Computed values

Tl₃SiTe₃ (P-1) by r²SCAN+rVV10 -> bulk modulus 21 GPa
ScIr₂O₆ (P-31m) by DFT (r2SCAN) -> magnetic moment 0.00 μB per atom
FeAl₆(221) slab (Cmcm), spin-restricted by DFT (r2SCAN) -> surface energy 1.30 J/m²
AlB2-type MnB2 (P6/mmm) by DFT (r2SCAN) -> formation energy -0.34 eV per atom; vs measured: formation enthalpy -94.14 kJ/mol (298 K)
Zn₃In₂O₆(001) slab (P1) by DFT (r2SCAN) -> surface energy 0.42 J/m²
Na₃BiO₃ (I-43m) by hybrid DFT (HSE06) -> calculated least direct gap 4.18 eV
CaC₅H₂O₄N₂·H₂O (P2₁/c) by DFT (r2SCAN) -> shear modulus 19 GPa, Young's modulus 48 GPa
beta1-divanadium hydride by DFT (r2SCAN) -> mass that the first step gives off as H2 0.98 %